Task: estimate the r2SCAN ΔSCF on r2SCAN+rVV10 geometries result for a surface Co atom (bonded to 9 Co, and to N of the adsorbate; 0.2 Å above the adsorbate-free surface's top heavy atom) beside intact adsorbed HNMe2 on bare Co(0001) surface (adsorbed at an areal density of 1.19/nm²) (remark: its lab check passed, but had no case like this; about the mean of a spin-split line).
Answer: ΔEB(Co 2p3/2) relative to the substrate line -0.07 eV, initial-state term of ΔEB(Co 2p3/2) relative to the substrate line -0.16 eV and final-state component of the Co 2p3/2 CLS (referenced to the substrate line) 0.09 eV